The Sb_Nb defect in NbMo₂CrN₄ (space group P3m1) (1-in-4 replacement) was studied in GAM, where its density of states within about 0.4 eV of the Fermi energy equals 0.517 states/eV per atom.
Within optB88-vdW, the neutral V_La defect (15-fold site) in La₃Pd (space group Cmcm) (supercell size: 24 atoms) is found to have a density of states within about 0.4 eV of the Fermi energy of 1.287 states/eV per atom.
Within r2SCAN+rVV10, Mg2Ni3In (space group P63/mmc) is found to have a density of states within about 0.4 eV of the Fermi energy of 0.649 states/eV per atom.
Nb2WSi6 (space group C222) was studied in DFT (PBEsol), where its density of states within about 0.4 eV of the Fermi energy equals 0.312 states/eV per atom, its modulus of rigidity (Hill average) equals 155.8 GPa, its E_Hill equals 371.7 GPa, its isotropic Poisson ratio (VRH) equals 0.193, its longitudinal sound velocity vl (polycrystalline) equals 7.599 km s⁻¹ and its S-wave velocity of the polycrystalline material equals 4.687 km s⁻¹.
The neutral V_Sb defect in CuSnSb (space group P3m1) (supercell size: 27 atoms) was studied in HSE06 hybrid DFT, where its density of states within about 0.4 eV of the Fermi energy equals 0.325 states/eV per atom.
Within GAM, the Tl_In defect in Hf₂Ir₂Co₂InGa (space group P-4m2) (1-in-4 replacement) is found to have a density of states within about 0.4 eV of the Fermi energy of 0.424 states/eV per atom, a spin polarization near EF of 38.74 %, a cell spin magnetic moment of 8.155 μ_B and a largest local magnetic moment (spin contribution) of 1.112 μ_B.
Within r2SCAN meta-GGA, CoNi7 (space group P-6m2) is found to have a density of states within about 0.4 eV of the Fermi energy of 1.341 states/eV per atom, a spin polarization near EF of -78.90 % and a largest local magnetic moment (spin contribution) of 2.054 μ_B.
LaIr₃Ni₂ (space group P6/mmm) was studied in DFT (PBEsol), where its density of states within about 0.4 eV of the Fermi energy equals 0.927 states/eV per atom.